Compound & Symmetry & Functional & Remark & Magnetic moment [Bohr magnetons per atom] \\
\hline
PdAl & R-3 & r2SCAN meta-GGA & - & 0.00 \\
AtBa2CuO2 & Pmmn & r2SCAN+rVV10 & - & 0.00 \\
BrClO2Y2 & R3m & r2SCAN meta-GGA & - & 0.00 \\
CeK2O3 & C2/m & r2SCAN meta-GGA & - & 0.00 \\
potassium bromate (KBrO3) & R3m & r2SCAN meta-GGA & - & 0.00 \\
CaSbO2I & Cmcm & DFT (PBEsol) & - & 0.00 \\
BiCl6Tl & C2/m & vdW-DF3-opt2 & - & 0.00 \\
Au5Ba & P6/mmm & r2SCAN meta-GGA & - & 0.00 \\
niobium iron antimonide (NbFeSb) & F-43m & r2SCAN+rVV10 & - & 0.00 \\
α-ZrNCl & Pmmn & vdW-DF3-opt2 & - & 0.00 \\
Mg4PtRh2 & I4/mmm & r2SCAN meta-GGA & - & 0.00 \\
PbZnCl6 & C2 & r2SCAN+rVV10 & - & 0.00 \\
BiCaCl6Na & P312 & r2SCAN+rVV10 & - & 0.00 \\
Er4Cu(PO3)(C2O4)2(HPO3)3·8H2O & P1 & r2SCAN meta-GGA & 4f moments left out & 0.00 \\
Pd2Pt3Ga & C2/m & r2SCAN meta-GGA & - & 0.00 \\
Pt2TiY & Fm-3m & DFT (PBE) & - & 0.00 \\
Li3TcO5 & P1 & r2SCAN+rVV10 & - & 0.00 \\
K2SnCl6 & R-3 & r2SCAN+rVV10 & - & 0.00 \\
F6O12Te5 & P-3 & r2SCAN+rVV10 & - & 0.00 \\
4H-SnS2 & P63mc & r2SCAN+rVV10 & - & 0.00 \\
LiOs & P-6m2 & DFT (PBE) & - & 0.00 \\
actinium oxyfluoride (AcOF) & R-3m & r2SCAN+D4 & - & 0.00 \\
KPd3Si & Pm-3m & r2SCAN+rVV10 & - & 0.00 \\
Ag3S4V & Pmn21 & r2SCAN meta-GGA & - & 0.00 \\